{"formula": "clean p(2×2)-reconstructed Si0.5Ge0.5(100) surface with asymmetric dimers", "case": "C atom (bonded to 3 H and Si; one of 2 alike) of intact adsorbed SiMe2(NMe2)2, adsorbed at an areal density of 0.82/nm²", "xc": "r²SCAN ΔSCF on r²SCAN+rVV10 geometries", "remark": "not checked against measurements; one random arrangement of the alloy; at best metastable, as a reacted form is lower", "core-level C 1s binding-energy shift (relative to C bonded to 3 H and Si in gaseous SiMe2(NMe2)2) [eV]": -0.11, "initial-state part of the C 1s shift (relative to C bonded to 3 H and Si in gaseous SiMe2(NMe2)2) [eV]": 1.59, "final-state (screening) part of the C 1s shift (relative to C bonded to 3 H and Si in gaseous SiMe2(NMe2)2) [eV]": -1.70}
{"formula": "amorphous In-Ga-Zn-O (In:Ga:Zn = 3:1:1)", "case": "O atom (of a hydroxyl; neighbours Ga at 1.88 Å (which has 4 O), Zn at 2.15 Å (5 O), In at 2.32 Å (6 O); H at 1.023 Å; 1.02 Å from the defect) at interstitial H (charge +1; as a hydroxyl; nearest metals In at 2.5 Å, Ga at 2.6 Å, Zn at 2.6 Å, In at 2.6 Å and In at 2.7 Å), broadened by 1 eV, energy scale aligned to the experimental peak of ZnO", "xc": "r²SCAN with half a core hole", "remark": "not checked against measurements; a learned potential made the glass", "peak cross-section of the O K-edge absorption (1st of 3 peaks) [Mb]": 0.96, "peak cross-section of the O K-edge absorption (2nd of 3 peaks) [Mb]": 0.93, "peak cross-section of the O K-edge absorption (3rd of 3 peaks) [Mb]": 1.12}
{"formula": "α-cristobalite SiO2(101) with 4.9 single silanols per nm²", "case": "reaction O-Sn(tBu)(NMe2)2* + NH3 → O-Sn(tBu)(NH2)(NMe2)* + HNMe2 (co-reactant's ligand exchange; following O-H* + Sn(tBu)(NMe2)3 → O-Sn(tBu)(NMe2)2* + HNMe2; the grafted Sn is bonded to one O of the surface), 1.63 nm² cell", "xc": "r²SCAN+rVV10", "Sn-N distance at the transition state (a bond that the reaction forms) [Å]": 2.53, "H-O distance at the transition state (a bond that the reaction forms) [Å]": 2.47, "H-N distance at the transition state (a bond that the reaction forms) [Å]": 1.27, "N-H distance at the transition state (a bond that the reaction breaks) [Å]": 1.02, "O-H distance at the transition state (a bond that the reaction breaks) [Å]": 1.21, "Sn-N distance at the transition state (a bond that the reaction breaks) [Å]": 2.19}
{"formula": "a regular Si-O bond near the interface of SiO2 on Ge(001)", "case": "1.8 Å into the amorphous SiO2 from interface 1, total charge 0, reaction: Si-O + H2 → Si-H + H-O", "xc": "HSE06 + transition-state theory with a kT/h prefactor", "remark": "one path at one site in one model; may include a change elsewhere in the stack; not checked against measurements", "log10 of the zero-point-corrected forward rate per second (at 125 °C)": -18.0, "log10 of the zero-point-corrected forward rate per second (at 400 °C)": -5.2, "log10 of the zero-point-corrected reverse rate per second (at 125 °C)": -1.5, "log10 of the zero-point-corrected reverse rate per second (at 400 °C)": 4.6}
{"formula": "reaction Ru(CH2CHCH2)2(cod)* → Ru(cyclo[CCH2CH2CHCHCH2CH2CH])(CH2CHCH2)2* + H* on Ru(0001) precovered with 10.1 H per nm²", "case": "1.59 nm² cell, cod: 1,5-cyclooctadiene", "xc": "RPBE//rev-vdW-DF2", "remark": "the search may have missed a lower arrangement of the layer; the reactant is unbound in this method, so this means little", "activation barrier from the adsorbed reactant [eV]": 1.89}
{"formula": "NiAl", "sg": "Pm-3m, No. 221", "case": "K substitutional on Al", "xc": "PBEsol on r²SCAN geometries", "remark": "not checked against measurements", "solution energy (against bulk K and bulk Al) [eV]": 5.99}
{"formula": "HfZrO4", "sg": "Pc, No. 7", "case": "complex of an Y substitutional on Zr and a W substitutional on Hf, chemically ordered alloy, most stable configuration at every charge state", "xc": "HSE", "remark": "the supercell may bias an open shell's anisotropy; not checked against measurements", "transition level above the valence band top at a hydrostatic volume change of -1.5% (+1/0) [eV]": 3.191, "transition level above the valence band top at a hydrostatic volume change of +1.5% (+1/0) [eV]": 3.218, "transition level above the valence band top at -2% biaxial strain in the (001) plane (+1/0) [eV]": 3.165, "transition level above the valence band top at -1% strain under uniaxial stress along [100] (+1/0) [eV]": 3.144, "transition level above the valence band top at +1% strain under uniaxial stress along [100] (+1/0) [eV]": 3.252}
{"formula": "Σ9 (221)[1-10] symmetric tilt GB in fcc Cu with substitutional Sb", "case": "1 Sb atom per 0.39 nm² of GB, loaded normal to the GB at 0 K, lateral dimensions fixed, 80-site bicrystal, minimum width 5.1 Å, GB spacing 12 Å, strain relative to the clean bicrystal length, tension positive", "xc": "r²SCAN", "remark": "not fully relaxed", "normal stress (at 15% strain) [GPa]": 10.5, "normal stress (at 18% strain) [GPa]": 8.3, "normal stress (at 21% strain) [GPa]": 7.4}
{"formula": "gas-phase ion-pair formation e⁻ + guan → (CH3)2CHNCNCH(CH3)2⁻ + NMe2⁺ (rearranged) + e⁻", "case": "parent molecule: the neutral radical of the N,N'-diisopropyl-2-dimethylamidoguanidinato ligand", "xc": "r²SCAN-D4//ωB97X-D3(BJ)", "remark": "not checked against measurements", "thermochemical threshold energy at 0 K [eV]": 6.94}
{"formula": "alpha-Al2O3", "sg": "R-3c, No. 167", "case": "complex of an Y substitutional on Al and a La substitutional on Al, charge +1, spin 1/2, about C1 symmetry, nucleus: La with 10 O at 2.15 to 3.01 Å, part of the defect, 4.1 Å from the atom with the most spin", "xc": "HSE", "net spin on the atom (in its Voronoi cell) [electrons]": 0.031, "net s spin on the atom (in its PAW sphere) [electrons]": 0.003, "net p spin on the atom (in its PAW sphere) [electrons]": 0.022, "net d spin on the atom (in its PAW sphere) [electrons]": 0.008, "net f spin on the atom (in its PAW sphere) [electrons]": 0.002}
{"formula": "monoclinic ZrO2", "case": "As substitutional on O, O site in a shell of 4 Zr, mean radius 2.21 Å, charge states +3 and +2 with net moments of 0 μB and 1 μB respectively, the +2 state being metastable", "xc": "HISS", "remark": "it has rearranged away from the named sites; one charge is never the lowest (negative U); such values missed their lab check", "vertical photoionization energy (electron release from charge +2) [eV]": 2.04}
{"formula": "wurtzite GaN", "case": "complex of Li at an interstitial site and a Fe substitutional on Ga, charge +1, spin 5/2, about Cs symmetry, nucleus: Ga with 4 N at 1.94 to 1.95 Å, 3.2 Å from the atom with the most spin, mean of 2 alike", "xc": "HSE", "quadrupole coupling eQVzz/h of ⁶⁹Ga [MHz]": -2.54, "field-gradient asymmetry η": 0.89, "net spin on the atom (in its Voronoi cell) [electrons]": 0.009, "net s spin on the atom (in its PAW sphere) [electrons]": 0.002, "net p spin on the atom (in its PAW sphere) [electrons]": 0.004, "net d spin on the atom (in its PAW sphere) [electrons]": 0.004}
{"formula": "Si(100)-(2×1) with one OH and one H coadsorbed on each dimer in a non-alternating arrangement along the row", "case": "surface O atom (bonded to H and Si, and to Al of the adsorbate; donating an H bond to O; level with the adsorbate-free surface's top heavy atom) beside intact adsorbed Al(NMe2)3, adsorbed at an areal density of 0.85/nm²", "xc": "r²SCAN ΔSCF on r²SCAN+rVV10 geometries", "remark": "its lab check passed, but had no case like this; the surface is metastable, as it has a lower form; at best metastable, as a reacted form is lower", "core-level O 1s binding energy (from the vacuum level of the adsorbate-free surface, calibrated to one measured line) [eV]": 537.52}
{"formula": "CH2C(CH)N* dissociation to CHC(CH)N* + H* on the CoSi2(110) surface exposing both Co and Si", "xc": "rev-vdW-DF2", "remark": "this method missed its lab check", "activation barrier from the adsorbed reactant [eV]": 0.62}
{"formula": "W-on-Hf substitution near the interface between an amorphous HfO2 overlayer and a WS2 monolayer", "case": "5.7 Å into the amorphous HfO2 from interface 1, at a site bonded to 6 O, Fermi level at the VBM of monolayer WS2, against bcc W and hcp Hf", "xc": "HISS", "remark": "one site in one model; a hybrid's energy for a metal is a doubtful reference; not checked against measurements", "formation energy (charge +2) [eV]": 2.00, "formation energy (charge +1) [eV]": 3.52, "formation energy (charge 0) [eV]": 5.85}
{"formula": "4H-SiC slab with a bare (11-20) face", "case": "surface C atom (bonded to 3 Si, and to In of the adsorbate; level with the adsorbate-free surface's top heavy atom) beside reacted InMe3 (split into CH3In (on C and Si), CH3 (on Si) and CH3 (on C)), adsorbed at an areal density of 0.93/nm²", "xc": "r²SCAN on r²SCAN+rVV10 geometries", "remark": "other products may be lower", "Bader charge of C (ground state) [e]": -2.58, "Bader charge of C (with the core hole, counting its charge) [e]": -2.28}
{"formula": "electron-induced fragmentation of a free PCl2(NiPr2) molecule into PCl2 + NiPr2⁺ + 2e⁻ with the ion in a rearranged structure", "xc": "r²SCAN-D4//ωB97X-D3(BJ)", "remark": "not checked against measurements", "thermochemical threshold energy at 0 K [eV]": 7.50}
{"formula": "cubic diamond (C)", "case": "complex of a substitutional N impurity and a substitutional As impurity, charge +1, spin 1/2, about Cs symmetry, nucleus: N with 2 C at 1.44 Å and 1 As at 1.71 Å, part of the defect, 2.05 Å from the atom with the most spin", "xc": "DD-PBE0 on HSE06 geometries", "isotropic ¹⁴N hyperfine coupling a [MHz]": 98.8, "axial ¹⁴N hyperfine coupling b (A∥ = a + 2b) [MHz]": 9.19, "quadrupole coupling eQVzz/h of ¹⁴N [MHz]": -4.98, "net spin on the atom (in its Voronoi cell) [electrons]": 0.166}
{"formula": "the aqueous cleavage of the Si-Si bond of Si(SiH3)(OH)2-SiH3 (a cluster model of silicon) by water", "case": "4 further explicit waters, in pure water, direct path with no adduct", "xc": "ωB97M-V/SMD//B3LYP-D4", "remark": "this method missed its lab check", "gas-phase electronic part of the Gibbs energy barrier at 25 °C [kJ/mol]": 47.0, "continuum solvation part of the Gibbs energy barrier at 25 °C [kJ/mol]": -19.8, "zero-point part of the Gibbs energy barrier at 25 °C [kJ/mol]": 7.4, "thermal enthalpy part of the Gibbs energy barrier at 25 °C [kJ/mol]": -4.5, "entropic (-TΔS) part of the Gibbs energy barrier at 25 °C [kJ/mol]": 58.0}
{"formula": "a shorted capacitor of wurtzite AlN (0001) between Pt(111) electrodes", "case": "8 cation planes thick, fcc Pt strained to fit the film, abrupt single-domain model, with 1/3 N added for each outermost cation at its top interface, polarized toward the top interface", "xc": "PBEsol on r²SCAN+rVV10 geometries", "remark": "not checked against measurements; an electrode reconstructed; an electrode reconstructed in the reference capacitor", "shift of the top interface's electron barrier from the stoichiometric interface's [eV]": -0.39}
{"formula": "protonolysis channel of the gas-phase AlH(CH3)2 + (CH3)2NNH2 reaction leading to Al(CH3N(CH3)NH)(CH3)2 + H2", "xc": "ωB97M-V//ωB97X-D3(BJ)", "remark": "this method missed its lab check on activation energies", "activation enthalpy at 298 K (from separated reactants, singlet path) [kJ/mol]": -2.4}
{"formula": "O vacancy near the interface of HfO2/SiO2 on Si(001) (model 2)", "case": "0.3 Å into amorphous HfO2 from interface 3 (the second SiO2/HfO2 interface), site bonded to 3 Hf", "xc": "r²SCAN", "remark": "one site in one model; one charge is only metastable; the glass itself may hold the carrier; the defect moves or rebonds away from this site; not converged with the cell's size; a lower structure may be missing; the same calculation in HSE06 missed its lab check", "transition level above valence band of Si (+2/0) [eV]": 1.66}
{"formula": "aqueous-phase Si–O bond scission in the SiO2 model cluster Si(OSiH3)3-OH by H2O with the assistance of ethylenediamine (EDA)", "case": "explicit solvation by 3 further H2O, 1 mol dm⁻³ etchant, by an associative mechanism", "xc": "r²SCAN-D4/SMD//B3LYP-D4", "remark": "this method missed its lab check; the change with temperature is unreliable", "log10 of the Eyring rate per bond in s⁻¹ (80 °C, 1 mol/L of etchant)": 4.6}
{"formula": "gaseous AlCl2(OH2)", "case": "name: aquadichloroaluminium", "xc": "binary-encounter-Bethe (BEB) theory on Hartree-Fock orbitals with an ωB97M-V threshold", "remark": "this method missed its lab check", "peak total electron-impact ionization cross section [Å²]": 11.5}
{"formula": "ligand exchange between Pt(CH3)2(CO)2 and SiH3N(CH3)2 to give Pt(N(CH3)2)(CH3)(CO)2 and SiH3CH3 in the gas phase", "xc": "ωB97X-D3(BJ)", "Pt-N distance (new bond in the first product) [Å]": 2.01, "Pt-N Mayer bond order (new bond in the first product)": 0.75, "Hirshfeld charge on the Pt in the first product [e]": 0.32, "Si-C distance (new bond in the second product) [Å]": 1.87, "Si-C Mayer bond order (new bond in the second product)": 1.10, "Hirshfeld charge on the Si in the second product [e]": 0.31}
{"formula": "GaAlAs2 (P-4m2) with Zn on 6.25% of the Ga sites (6.8×10²⁰ cm⁻³)", "case": "ordered alloy, periodic array of neutral dopants, at the undoped r2SCAN lattice, no spin-orbit coupling", "xc": "TASK on r²SCAN geometries", "remark": "not checked against measurements", "Fermi level below the valence band edge (undoped host with as many holes in jellium) [eV]": 0.192}
{"formula": "surface reaction Ta(CH3)NCl2(ads) + H(ads) → TaNCl2(ads) + CH4(ads) on N-terminated ε-TaN(10-11)", "xc": "optB88-vdW//rev-vdW-DF2", "remark": "this method puts whole depositions too far uphill", "reaction energy (each species adsorbed separately) [eV]": 0.30}
{"formula": "amorphous Al2O3 capped with amorphous ZrO2", "case": "O atom (bonded to 3 Zr at 2.06 to 2.29 Å; 3.2 Å from the defect's centre; 5.8 Å into the amorphous ZrO2 from the other interface) at an O vacancy (charge +1; spin moment 1 μB; 5.7 Å into the amorphous ZrO2 from the interface) in a stack", "xc": "r²SCAN ΔSCF on HSE06 geometries", "remark": "atoms' shifts narrowly missed their lab check; one small model of the interface; the mean of any spin-split line", "core-level O 1s binding-energy shift (relative to the same atom without the defect) [eV]": 0.09}
{"formula": "Si30B8O72 model of borosilicate glass with four B for every 15 Si", "case": "one HF molecule, static structure, most stable location in one simulation box, center-to-nearest-atom distance in undisturbed glass: 2.59 Å, shortest contact: H···O 1.69 Å", "xc": "r²SCAN+rVV10", "remark": "the glass is a bond-switching model", "harmonic wavenumber of the guest with the glass held still (highest mode) [cm-1]": 3500, "harmonic wavenumber of the guest with the glass held still (2nd highest mode) [cm-1]": 780, "harmonic wavenumber of the guest with the glass held still (3rd highest mode) [cm-1]": 650, "harmonic wavenumber of the guest with the glass held still (4th highest mode) [cm-1]": 190, "harmonic wavenumber of the guest with the glass held still (5th highest mode) [cm-1]": 160, "harmonic wavenumber of the guest with the glass held still (6th highest mode) [cm-1]": 60}
{"formula": "amorphous InGaZnO4", "case": "O vacancy holding one H (charge 0; as H on metal; the missing O was bonded to 1 In, 1 Ga and 1 Zn; nearest metals Ga at 1.9 Å, Zn at 1.9 Å, In at 2.5 Å, Ga at 2.6 Å and In at 2.9 Å)", "xc": "r²SCAN", "remark": "not checked against measurements; a learned potential made the glass; it may ionize in a larger cell; this form is never the stable one in HSE06", "standard deviation of the whole ESR pattern from In, Ga and H hyperfine splittings [mT]": 82.6, "standard deviation of the whole ESR pattern from In, Ga and H hyperfine splittings (without the nucleus that adds most) [mT]": 22.4, "participation ratio of the spin (as a share of a cell of about 170 atoms)": 0.038}
{"formula": "reaction Ni(CH2CHCH2)2* → Ni(CH2CHCH2)* + CH2CHCH2* on Ni-terminated δ-Ni2Si(100) (axes b < a < c) precovered with 4.8 I per nm²", "case": "cell cross-section 1.05 nm^2", "xc": "optB88-vdW//rev-vdW-DF2", "remark": "the same calculation in rev-vdW-DF2 missed its lab check on clean surfaces' barriers; the layer rearranges into a higher form than its reference, and a lower one may exist", "energy of the transition state relative to the gas-phase reactant [eV]": -0.66}
{"formula": "Al3Sc", "sg": "Pm-3m, No. 221", "case": "random distribution of W on the Al sublattice, concentration 8% on the aluminum sublattice, 5.8 per 100 sites overall", "xc": "r²SCAN on PBEsol geometries", "rough share of the projected density of states at the Fermi level (on Sc) [%]": 51, "rough share of the projected density of states at the Fermi level (on Al) [%]": 21, "rough share of the projected density of states at the Fermi level (on W) [%]": 28}